Simulation summary

Compound, Space group, Theory, Result
ScTaIr6, P4/mmm, DFT-r2SCAN, shortest Ir–Ir bond length 2.73 angstrom; closest Ta–Ir contact distance 2.73 angstrom; closest Sc–Ir contact distance 2.77 angstrom
Ni12RhGe3, P4/mmm, DFT-r2SCAN, 3d orbital population per Ni atom (occupied states) 8.8; E_F-referenced center of mass of the occupied Ni 3d partial DOS -2.16 eV; 4d orbital population per Rh atom (occupied states) 8.3; E_F-referenced center of mass of the occupied Rh 4d partial DOS -3.31 eV; 4s orbital population per Ge atom (occupied states) 1.5; E_F-referenced center of mass of the occupied Ge 4s partial DOS -9.92 eV
Sr3PaO6, R-3, DFT-r2SCAN, EFG V_zz (Sr) -4.16 ×10²¹ V/m²; asymmetry parameter of the electric field gradient at Sr 0.02; modulus of the strontium nuclear quadrupole coupling e²Qq/h 30.7 MHz; frequency of the uppermost Sr NQR line 5.12 MHz
Sr2Ni(BO3)2, C2/m, r2SCAN+U, EFG V_zz (Sr) 5.23 ×10²¹ V/m²; asymmetry parameter of the electric field gradient at Sr 0.05; modulus of the strontium nuclear quadrupole coupling e²Qq/h 38.6 MHz; frequency of the uppermost Sr NQR line 6.43 MHz; EFG V_zz (Ni) 5.22 ×10²¹ V/m²; asymmetry parameter of the electric field gradient at Ni 0.04
Nb2MoIr, P4/mmm, DFT-r2SCAN, EFG V_zz (Nb) -0.68 ×10²¹ V/m²; asymmetry parameter of the electric field gradient at Nb 0.87; modulus of the niobium nuclear quadrupole coupling e²Qq/h 5.24 MHz; frequency of the uppermost Nb NQR line 0.818 MHz; EFG V_zz (Mo) -5.82 ×10²¹ V/m²; asymmetry parameter of the electric field gradient at Mo 0.00
CoRuP, P4/nmm, DFT-r2SCAN, imaginary part of the interband dielectric function at 3 eV 15; imaginary part of the interband dielectric function at 5 eV 7.6
NbWMo, I4mm, DFT-r2SCAN, formation energy per atom -0.09 eV/atom
PtSc4Se2S, P2/m, DFT-r2SCAN, formation energy per atom -1.72 eV/atom